Simulation summary

Task: estimate the HSE06@PBE result for Cs2RbI3 (space group I4/mmm).
Answer: theoretical smallest direct gap 4.700 eV

Experimentally, ZrO2 (tetragonal, P42/nmc) has a smallest direct gap of 5.87 eV (film, nanostructure, 5 nm layers in Al2O3 nanolaminate, Al2O3 absorption subtracted, optical transmission and reflection).
Q: What does DFT-PBE give for t-zirconium oxide (+1.2% strain applied along the [001] axis)?
A: The theoretical smallest direct gap is 4.181 eV.